First-principles data

Within r²SCAN+rVV10, the reaction O-H* + Ta(NtBu)(NMe2)3 → O-Ta(NHtBu)(NMe2)3* (Ta(NtBu)(NMe2)3 = (tert-butylimido)tris(dimethylamido)tantalum) at a full inhibitor layer of (dimethylamino)trimethylsilane (bound by SiMe3(NMe2) + H* → SiC3H9* + C2H7N; 0.7 per nm²) on SiOCH model surface of methylated a-SiO2 (2.8 Si-CH3/nm², 1.4 OH/nm²) (A = 1.45 nm² per cell) (remark: one patch of a glass that a learned potential made; the slab may have a lower form) is found to have a Bader charge on the reacting O atom in the transition state of -1.53 e, a Bader charge on the reacting H atom in the transition state of 0.55 e, a Bader charge on the reacting Ta atom in the transition state of 2.61 e and a Bader charge on the reacting N atom in the transition state of -1.37 e.